DFT results

Within ωB97X-D3(BJ), gaseous Ir(CH3N(CH3)NH)(cod) (cod: 1,5-cyclooctadiene) is found to have a dipole moment of 2.92 D.
Mg on Si's site next to P on Si's site in 4H-SiC in P63mc (4H polytype, charge +1, C1 symmetry, atom: the defect's P, with 4 C as neighbours) was studied in RPBE at r2SCAN's lattice, where its single-atom (Einstein) wavenumber (stiffest axis, with all other atoms held) equals 553 cm-1.